First-principles data

fragmentation of a free Mo(OH) molecule into Mo⁺ + OH⁻ by inelastic electron scattering by PBE0-D3(BJ)//ωB97X-D3(BJ) (remark: not checked against measurements) → 0 K thermochemical threshold energy 9.09 eV
gas-phase dissociative ionization e⁻ + PtMe3(OH) → PtMe3 + OH⁺ + 2 e⁻ by B2GP-PLYP-D3(BJ)//ωB97X-D3(BJ) (remark: not checked against measurements) → 0 K thermochemical threshold energy 16.09 eV
gas-phase dissociative ionization e⁻ + Rh(Me-amd)(CO)2 → Rh(Me-amd)(CO) + CO⁺ + 2 e⁻, Me-amd: N,N'-dimethylacetamidinato by B2GP-PLYP-D3(BJ)//ωB97X-D3(BJ) (remark: not checked against measurements) → 0 K thermochemical threshold energy 16.41 eV
gas-phase DEA channel Rh(CO)₂(NO) + e⁻ → Rh(CO)₂⁻ + NO by PBE0-D3(BJ)//ωB97X-D3(BJ) (remark: not checked against measurements) → 0 K thermochemical threshold energy -0.14 eV
reaction NiBr₂(g) + e⁻ → NiBr⁺(g) + Br(g) + 2e⁻ by PBE0-D3(BJ)//ωB97X-D3(BJ) (remark: not checked against measurements; a ground state's spin is unsure) → 0 K thermochemical threshold energy 12.11 eV
gas-phase ion-pair formation e⁻ + Hguan → CH3CHNC(N(CH3)2)NHCH(CH3)2⁺ + CH3⁻ + e⁻, parent molecule: N,N'-diisopropyl-N'',N''-dimethylguanidine by ωB97M-V//ωB97X-D3(BJ) (remark: not checked against measurements) → 0 K thermochemical threshold energy 7.78 eV
gas-phase dissociative electron attachment e⁻ + SiHMe(OEt)2 → SiMe(OEt)2 + H⁻ by B2GP-PLYP-D3(BJ)//ωB97X-D3(BJ) (remark: not checked against measurements) → 0 K thermochemical threshold energy 3.46 eV
reaction AlClBr(g) + e⁻ → AlCl⁺(g) + Br(g) + 2e⁻ by r²SCAN-D4//ωB97X-D3(BJ) (remark: not checked against measurements) → 0 K thermochemical threshold energy 11.67 eV
H⁻ production by DEA to gas-phase CH₂Br₂ with CHBr₂ as the neutral fragment by r²SCAN-D4//ωB97X-D3(BJ) (remark: not checked against measurements) → 0 K thermochemical threshold energy 3.21 eV
the gas-phase dissociative electron attachment e⁻ + RuO3F2 → RuO3F⁻ + F by CCSD(T)//ωB97X-D3(BJ) (remark: not checked against measurements; some of this molecule's thresholds have a large triples correction) → 0 K thermochemical threshold energy -1.59 eV
gas-phase dissociative electron attachment e⁻ + HfI(NMe2)2 → Hf(NMe2)2 + I⁻ by B2GP-PLYP-D3(BJ)//ωB97X-D3(BJ) (remark: not checked against measurements) → 0 K thermochemical threshold energy 0.92 eV
the gas-phase dissociative ionization e⁻ + ZrCl3(NEt2) → ZrCl3 + NEt2⁺ (rearranged) + 2 e⁻ by PBE0-D3(BJ)//ωB97X-D3(BJ) (remark: not checked against measurements) → 0 K thermochemical threshold energy 8.95 eV
gas-phase dissociative electron attachment e⁻ + InMeI → InI + CH3⁻ by PBE0-D3(BJ)//ωB97X-D3(BJ) (remark: not checked against measurements) → 0 K thermochemical threshold energy 0.76 eV
gas-phase dissociative ionization e⁻ + SiMeF → SiF⁺ + CH3 + 2 e⁻ by CCSD(T)//ωB97X-D3(BJ) (remark: not checked against measurements) → 0 K thermochemical threshold energy 10.56 eV
gas-phase dissociative electron attachment e⁻ + SnCl2(NMe2) → SnCl2⁻ + NMe2 by PBE0-D3(BJ)//ωB97X-D3(BJ) (remark: not checked against measurements) → 0 K thermochemical threshold energy -0.56 eV
the gas-phase dissociative ionization e⁻ + Ru(CO)3(PH3) → Ru(CO)2(PH3)⁺ + CO + 2 e⁻ by ωB97M-V//ωB97X-D3(BJ) (remark: not checked against measurements; far from the other functionals) → 0 K thermochemical threshold energy 8.24 eV